trigonal TiHf2C3 (P-3m1) by PET-MAD-S 1.6 (machine-learned potential) (remark: without LO-TO splitting) → top zone-centre optical mode 680 cm^-1
KSn2AsBr2 (P-6m2), +1.2% shear strain between [0001] and [11-20] by PET-MAD-S 1.6 (machine-learned potential) (remark: without LO-TO splitting) → top zone-centre optical mode 189 cm^-1